Calculated properties

compound  case  theory  remark  ground-state Bader charge of Hf [e]
monoclinic HfO$_2$ with a fluorinated (001) face carrying bridging fluorine at an areal density of 7.6 nm⁻²  surface Hf atom (bonded to 4 O and 2 F, and to C of the adsorbate; 1.1 Å below the adsorbate-free surface's top heavy atom) beside intact adsorbed SiMe3(NHSiMe3), areal coverage of 0.95 per square nanometer  r2SCAN on r2SCAN+rVV10 geometries  one of several forms of this termination; the surface is metastable, as it has a lower form  2.64